First-principles data

bixbyite In₂O₃, Ir dopant on an In site (Ir_In), charge +2, spin 1, on the In site with 6 O at a mean 2.18 Å, about Ci symmetry, nucleus: In with 6 O at 2.12 to 2.28 Å, 3.37 Å from the atom with the most spin, mean of 2 alike by PBEsol on HSE06 geometries (remark: the isotropic part lacks core polarization) => isotropic hyperfine coupling constant a_iso for ¹¹⁵In -25.5 MHz, axial hyperfine parameter b for indium-115 (with A∥ = a + 2b) 0.35 MHz